Computed values

compound	system	functional	shortest adsorbate–surface Hf–Ge distance [angstrom]	shortest adsorbate–surface N–Ge distance [angstrom]	largest Δd(Hf-N) on adsorption [angstrom]	largest Δd(C-N) on adsorption [angstrom]	largest Δd(C-H) on adsorption [angstrom]
Hf(NEtMe)4 adsorbed on bare Ge(100), with buckled dimers (p(2×2))	adsorbed as the whole molecule, 0.39 per square nanometre	r²SCAN+rVV10	3.10	2.02	0.313	0.045	-0.012